## cubic TiPbO3
HSE06 results
calculated Eg^dir: 2.73 eV
calculated fundamental gap including spin–orbit effects: 2.68 eV

## hexagonal CdOHBr (space group No. 186)
HSE06+D3 results
calculated Eg^dir: 2.93 eV
density: 5.50 g/cm^3
formation energy ΔEcp relative to the most competing phases: 17 meV per atom

## triclinic Zr3Y4O12 (space group No. 2)
HSE06 results
calculated Eg^dir: 5.98 eV

## γ-PbGe4O9
HSE06 results
calculated Eg^dir: 5.40 eV

## zircon-type NbBO4
HSE06 results
calculated Eg^dir: 4.27 eV

## rhombohedral BaCsBr3 (space group No. 161)
HSE06 results
calculated Eg^dir: 5.64 eV
calculated fundamental gap including spin–orbit effects: 5.49 eV

## CaAl4O7 (space group C2/c)
r2SCAN0 results
calculated Eg^dir: 7.02 eV
density: 2.94 g/cm^3
formation energy ΔEcp relative to the most competing phases: 10 meV per atom
observed: density 2.9 g/cm³ (monoclinic, theoretical density)

## tetragonal ZnAg2SiTe4 (space group No. 82)
HSE06 results
calculated Eg^dir: 1.56 eV
density: 5.65 g/cm^3
formation energy ΔEcp relative to the most competing phases: -17 meV per atom